compound & symmetry & case & functional & theoretical electronic band gap [eV] \\
\hline
trigonal Hf$_2$SSe$_7$Zr$_2$ & P3m1, #156 & biaxially strained by +3% in the (0001) plane, cell otherwise fixed & HSE06 & 1.3 \\
C22H12S2 & P21 & at 2 GPa & M06-SX & 2.2 \\
cubic Cu$_7$W & Fm$\bar{3}$m, #225 & - & HSE06 & 0.0 \\
trigonal Fe$_3$O$_{14}$SbSi$_2$Sr$_3$ & P321, #150 & parallel spins & r2SCANh & 3.1 \\